Computed values

| Formula | Symmetry | Method | Remark | Result |
|---|---|---|---|---|
| Zn2In3Ga4 | P-1 | r2SCAN meta-GGA | - | ħω_p 7.39 eV; root-mean-square Fermi velocity 11.6 ×10⁵ m/s; resistivity–mean free path product (ρλ) 10.9 ×10⁻¹⁶ Ω m²; lowest plasma frequency ω_p 6.13 eV; largest intraband plasma frequency 8.56 eV; resistivity scaling figure of merit ρλ for the best axis 8.61 ×10⁻¹⁶ Ω m² |
| Sr5Ga3 | I4/mcm | r2SCAN meta-GGA | - | smallest gallium–gallium separation d_min 2.44 Å; NN Sr–Ga separation 3.39 Å |
| HfNi3Zn9 | C2/m | r2SCAN meta-GGA | - | ΔE_f -0.2 eV/atom |
| ScAgAu2Zn2 | P-3m1 | r2SCAN meta-GGA | - | ħω_p 5.79 eV; root-mean-square Fermi velocity 7.48 ×10⁵ m/s; resistivity–mean free path product (ρλ) 11.5 ×10⁻¹⁶ Ω m²; lowest plasma frequency ω_p 5.19 eV; largest intraband plasma frequency 6.06 eV; resistivity scaling figure of merit ρλ for the best axis 10.6 ×10⁻¹⁶ Ω m² |
| Mo2RuAl | Immm | r2SCAN meta-GGA | - | C11 394 GPa; C12 202 GPa; C13 158 GPa; C22 424 GPa; C23 126 GPa; C33 424 GPa |
| LaMgPt2P2 | P-3m1 | r2SCAN meta-GGA | - | abs(C_Q) for Mg 0.432 MHz; frequency of the uppermost Mg NQR line 0.130 MHz; electric field gradient V_zz at P -2.72 ×10²¹ V/m²; P-site field-gradient asymmetry parameter 0.00 |
| ZnS2O6Cl2 | P-3 | HSE06 hybrid DFT | - | calculated E_g 6.1 eV |
| C10H28Co2N2O18 | P-1 | r2SCAN+U+rVV10 | - | maximum integrated spin magnetization within an atomic sphere 2.62 μ_B |
| C12H12AgN5O5S | P-1 | r2SCAN+rVV10 | - | mean Bader atomic volume of silver 20.5 Å3; mean Bader atomic volume of carbon 9.6 Å3; mean Bader atomic volume of oxygen 17.1 Å3; mean Bader atomic volume of nitrogen 11.2 Å3; mean Bader atomic volume of hydrogen 4.4 Å3; mean Bader atomic volume of sulfur 24.0 Å3 |
| ScNiSi2 | Immm | r2SCAN meta-GGA | - | electric field gradient V_zz at Ni -1.26 ×10²¹ V/m²; Ni-site field-gradient asymmetry parameter 0.95; abs(C_Q) for Ni 4.95 MHz; frequency of the uppermost Ni NQR line 2.83 MHz |
| Ba2HfZrN4 | P4mm | r2SCAN meta-GGA | - | Pugh's ductility index (B/G) 2.50; longitudinal sound velocity 4.94 km s⁻¹; transverse wave speed c_T 2.52 km s⁻¹; mean acoustic wave velocity 2.83 km s⁻¹; θ_Debye 321 K; amorphous limit of the lattice thermal conductivity 0.81 W/(m K) |
| ScNb2Fe9 | R-3m | r2SCAN meta-GGA | - | magnetic polarization J 1.30 T; spin polarization at E_F 14 % |
| K2LiGeBr5 | Cmc2_1 | r2SCAN+rVV10 shifted to the HSE06 gap | - | threshold energy for direct absorption of 1 per micrometer 3.51 eV; calculated absorption threshold measured from the band-gap energy 0.30 eV; threshold energy for direct absorption of 10 per micrometer 4.27 eV; direct-transition absorption coefficient α(589 nm) 0.00 per μm; ideal solar cell efficiency η (thickness L = 0.5 μm, direct absorption) 1.1 % |
| CaLaMg4Pt2 | Amm2 | r2SCAN meta-GGA | - | bulk modulus 58 GPa |
| Ta3Mo2Pt | P4/mmm | r2SCAN meta-GGA | metallic, and in good metals electrons carry most of the heat | Pugh's ductility index (B/G) 2.98; longitudinal sound velocity 4.79 km s⁻¹; transverse wave speed c_T 2.31 km s⁻¹; mean acoustic wave velocity 2.59 km s⁻¹; θ_Debye 302 K; amorphous limit of the lattice thermal conductivity 0.80 W/(m K) |
| SrIrSbO6 | P-31c | r2SCAN shifted to the HSE06 gap | - | refractive index at 589 nm (E ⊥ c) 0.80; n (E ∥ c, λ = 589 nm) 2.29 |